Simulation summary

Compound; Theory; Remark; Harmonic free energy of adsorption at 10 Pa (200 °C) [eV]; Harmonic free energy of adsorption at 10 Pa (300 °C) [eV]; Harmonic free energy of adsorption at 10 Pa (400 °C) [eV]
MoF6/Mo(110) adsorption system; r2SCAN+rVV10//rev-vdW-DF2; "the same calculation in rev-vdW-DF2 missed its lab check on binding energies; an adsorbed state has a lower form, perhaps behind a barrier"; -2.23; -2.01; -1.78